Computed values

Formula & Case & Theory & Remark & E$_{elec}$(S=3) − E$_{elec}$(S=2) [eV] \\
\hline
gaseous MnO⁺ & quintet, cation of: manganese monoxide & PBE0-D3(BJ)//ωB97X-D3(BJ) & - & 0.48 \\
gaseous FeOF⁺ & quintet, cation of: fluorooxoiron & PBE0-D3(BJ)//ωB97X-D3(BJ) & a ground state's spin is unsure & 0.21 \\
gaseous Mo(acac)⁻ & quintet, anion of: (acetylacetonato)molybdenum & B2GP-PLYP-D3(BJ)//ωB97X-D3(BJ) & a ground state's spin is unsure & 0.03 \\
gaseous MoCl(NCMe)⁻ & quintet, anion of: (acetonitrile)chloromolybdenum & r2SCAN-D4//ωB97X-D3(BJ) & - & 0.53 \\
gaseous MnS⁺ & quintet, cation of: manganese monosulfide & B2GP-PLYP-D3(BJ)//ωB97X-D3(BJ) & - & 0.27 \\